DFT results

## aqueous oxidation of the Si-Si bond of Si(OH)F-Si on an edge of a ten-atom cage cut from silicon and capped with H, as on a (100) face (a cluster model of silicon) by peracetic acid, 3 further explicit waters, etchant at 1 mol/L, multistep oxidation
LC-ωPBE-D3(BJ)/SMD//B3LYP-D4 results
remark: this method missed its lab check
ΔG(separated reactants → reactant complex) at 25 °C: 15.8 kJ/mol
relative Gibbs energy of TS1 (Si-O bond forming and H transfer, 25 °C, separated reactants taken as zero): 46.6 kJ/mol
Gibbs energy of the addition intermediate at 25 °C measured from the isolated reactants: 39.3 kJ/mol
Gibbs energy at 25 °C of the second activated complex (formation of Si–O, scission of Si–Si and O–O, transfer of hydrogen) taking the separated reactants as zero: 84.6 kJ/mol
G_rel of the product complex (25 °C, reference: infinitely separated reactants): -496.9 kJ/mol

## orthorhombic AlMgSi [Pnma, no. 62]
RPBE results
remark: not checked against measurements
squared Drude plasma frequency (ħω_p)² along a: 12.1 eV²
squared Drude plasma frequency (ħω_p)² along b: 47.0 eV²
squared Drude plasma frequency (ħω_p)² along c: 35.7 eV²

## the reaction NH3* → NH2* + H* on Rh(111) precovered with 4.0 Cl per nm², 1.01 nm² cell
rev-vdW-DF2 results
remark: this method missed its lab check on clean surfaces' barriers
reaction barrier measured from the adsorbed reactant: 1.48 eV
reverse E_a relative to isolated adsorbed products: 1.03 eV
TS energy vs. gas-phase reactant: 0.32 eV
difference in gas-referenced transition-state energy between the covered and clean surfaces (covered − clean): 0.09 eV

## the gas-phase reaction Sn(OH)3 → Sn(OH)2 + OH
a collision-limit estimate on r²SCAN-D4//PBE0-D3(BJ) results
remark: not checked against measurements
upper bound on log10(k∞/s⁻¹) at 200 °C: -4.1
upper bound on log10(k∞/s⁻¹) at 300 °C: -0.5
upper bound on log10(k∞/s⁻¹) at 400 °C: 2.0

## fluorinated ZrO2(-111) (monoclinic, rearranged, with F) + 0.8 adsorbed HF per nm², 1.33 nm² cell
HSE06//r²SCAN+rVV10 results
remark: a rebuilt layer, which a real surface needn't reach
highest occupied state of the slab's upper half relative to the vacuum level: -10.43 eV
E_LUMO − E_vac for the upper half of the slab: -4.19 eV

## HexSH adsorbed on amorphous SiO2 with 4.1 F per nm², coverage 0.69 per nm², intact
HSE06-D3//r²SCAN+rVV10 results
remark: not checked against measurements; one small patch, and a learned potential made the glass; the surface is metastable, as it has a lower form
adsorbate binding energy E_b (more negative = stronger binding): -0.77 eV

## decomposition of adsorbed C2H5 to adsorbed CH3 and adsorbed CH2 on Al/Ni-terminated NiAl(110)
harmonic transition-state theory on r²SCAN+rVV10//rev-vdW-DF2 results
remark: the same calculation in rev-vdW-DF2 missed its lab check on barriers
log10(k_f/s⁻¹) at 200 °C: -0.5
log10(k_f/s⁻¹) at 300 °C: 1.7
log10(k_f/s⁻¹) at 400 °C: 3.3
log10 of the reverse rate constant in s⁻¹ at 300 °C, per site at unit coverages: 5.0

## Si [Fd-3m], ordered alloy with Sn on 1 of 16 Si sites, neutral Si15Sn cell of symmetry F-43m, in shear on (111) along [11-2], other stresses relaxed
RPBE results
true (Cauchy) shear stress when sheared by 1.4%: 0.70 GPa
true (Cauchy) shear stress when sheared by 3.5%: 1.69 GPa
true (Cauchy) shear stress when sheared by 7%: 3.19 GPa
true (Cauchy) shear stress when sheared by 10.5%: 4.39 GPa
true (Cauchy) shear stress when sheared by 14%: 5.34 GPa
true (Cauchy) shear stress when sheared by 17.5%: 5.97 GPa

## h-BN [P63/mmc], vacancy of N next to interstitial H, at the measured lattice, charge 0, Cs symmetry, atom: the defect's H, with 1 B as neighbours
DFT-r2SCAN results
on-site force constant along the stiffest axis (all other atoms fixed): 24.6 eV/Å²
self-force constant along the middle principal axis with the rest of the lattice frozen: 4.05 eV/Å²
minimum principal value of the onsite force-constant tensor Φ_ii (all other atoms clamped): 3.47 eV/Å²
H − D isotopic difference in harmonic zero-point vibrational energy (ZPVE): 81 meV

## F_i defect in amorphous In-Ga-Zn oxide, cation ratio In:Ga:Zn = 1:1:4, at a site where it rests at charge -1 as a fluoride ion, with F bonded to Zn at 1.92 Å, In at 2.11 Å, Fermi level at the conduction band minimum, against ½F2
HSE06 (relaxed in HSE06) results
remark: a learned potential made the glass; not checked against measurements; one site in one model
ΔE_f (charge -1): -2.98 eV

## monoclinic arsenic(III) selenide [C2/m, no. 12], interstitial phosphorus atom (P_i)
r²SCAN+rVV10 results
remark: this charge state isn't settled
r_min(P–Se), charge state q = +5: 2.19 Å
r_min(P–Se), charge state q = +3: 2.24 Å
r_min(P–Se), charge state q = -1: 2.18 Å

## O2 interstitial in amorphous In-Zn oxide with a cation ratio of In:Zn = 5:1, at a site beside a void where it rests at charge 0 as a triplet O2 molecule, with O bonded to no metal, and O bonded to no metal
DD-PBE0 results
remark: a learned potential made the glass; not checked against measurements, and a related check on crystals missed; one site in one model; includes a lasting rearrangement of the glass
(0/-) thermodynamic transition level below the conduction band edge: 0.79 eV
(-/2-) thermodynamic transition level below the conduction band edge: 0.69 eV